First-principles data

* antipolar o-HfO2 (201) film (Pbca, freestanding, 5 cation layers thick), indexed on a 10.0 × 5.2 × 5.0 Å cell, bare: r2SCAN+rVV10 (remark: not checked against measurements; it may have no barrier to the lower form; only metastable) surface energy σ (mean of both faces) 1.99 J/m², relative energy ΔE referenced to monoclinic P21/c bulk 942.5 meV per cation, E − E_min (E_min: lowest energy found for this film) 14 meV per cation, magnitude of the vacuum potential step across the slab 0.33 eV
* freestanding (001)-oriented Hf0.5Zr0.5O2 thin film 8 cation layers thick, cut from the ferroelectric orthorhombic Pca2_1 phase, polar axis c, Hf and Zr in alternate planes, 1×2 cell, with 1 × (O²⁻ added on the positive face and O²⁻ taken off on the negative face) per 53 Å² cell: LDA on r2SCAN+rVV10 geometries (remark: not checked against measurements) surface energy σ (mean of both faces) 2.14 J/m², relative energy ΔE referenced to monoclinic P21/c bulk 484.7 meV per cation, energy of the parent bulk crystal relative to the bulk monoclinic (P21/c) phase 43.9 meV per cation, vacuum level on the side the polarization points toward minus that on the opposite side -0.43 eV
* isolated slab with 8 metal-atom layers built from bulk P42/nmc ZrO2 in the (100) orientation, indexed on a 3.6 × 3.6 × 5.2 Å cell, 1×2 cell, bare: r2SCAN+rVV10 (remark: not checked against measurements; it may have no barrier to the lower form; only metastable) surface energy σ (mean of both faces) 1.80 J/m², relative energy ΔE referenced to monoclinic P21/c bulk 587.6 meV per cation, E − E_min (E_min: lowest energy found for this film) 65 meV per cation, magnitude of the vacuum potential step across the slab 0.41 eV